DFT results

At the r2SCAN+D3(BJ) level, monoclinic C6H18SSi2 [C2/c] shows an average electron effective mass of 0.54 mₑ.
According to CHGNet 0.3.0 (machine-learned potential), monoclinic H8Ni3P2O12 [P21/c] (remark: without LO-TO splitting) has a highest Γ-point phonon frequency of 3035 cm-1.
According to SevenNet-l3i5+D3(BJ) (machine-learned potential), ZnAl2GeO6 [R3] has an atomic volume of 9.3 Å³ per atom.
According to HSE06, orthorhombic Sc4SnSe3 [Cmmm] (same cell size and shape as Sc4GeSe3) has a θD^el of 387.2 K.
According to MACE-MPA-0 (machine-learned potential), trigonal Sn3Ge3Se5Te [P3m1] has an elastic tensor component C44 of 10.84 GPa, a Poisson's ratio νH in the Hill approximation of 0.318, a vL (polycrystal) of 2.693 km s⁻¹, a vt (polycrystal) of 1.392 km s⁻¹ and a θD^el of 155.2 K.
According to HSE06, orthorhombic SrPbPBr [Pmm2] has an absorption edge at α = 10 μm⁻¹ of 2.152 eV, a reflectance at 589 nm of 27.93 %, a real part of the complex refractive index at 589 nm of 3.206, a k (589 nm) of 0.319, a real part of the complex refractive index at 193 nm of 1.330 and a k (193 nm) of 1.273.
According to PBEsol, orthorhombic CoSi2 [Pnnm] has a density of states N(E) averaged over approximately EF ± 0.4 eV of 0.455 states/eV per atom.
According to rev-vdW-DF2, Sr2VNbO6 [C2/m] (spins ferromagnetic) has a net magnetic moment μ of 0.08 μ_B/atom.